Simulation summary

- Ru at the Mo/TaN coincidence phase boundary, (110) plane of Mo against the N-terminated (0001) plane of WC-type TaN, 1 solute per 1.05 nm², 15:14 surface unit cell match, twist angle 0.4°, TaN strain 1.4% and -0.7%: DFT-r2SCAN (remark: not checked against measurements; an idealized interface, with no sites tried inside the TaN; the fracture surfaces are metastable) E_seg^FS, solute from a bulk substitutional site in Mo to the TaN fracture surface (negative = binding) 0.23 eV